First-principles data

With r2SCAN+rVV10, we obtain for KAgZrS3 in Cmcm a calculated band-gap energy of 1.10 eV. Calculations on Mg2Rh3P3 in Immm with r²SCAN yield a net magnetic moment μ of 0.00 Bohr magnetons per atom. Calculations on the (112) surface of Pr2Ni2Sn in Immm with r²SCAN yield a r2SCAN E_ads(N2, molecular) of -0.99 eV. Calculations on Mg2Co3O8 in R-3m with r²SCAN yield a bulk modulus B_0 of 168 GPa.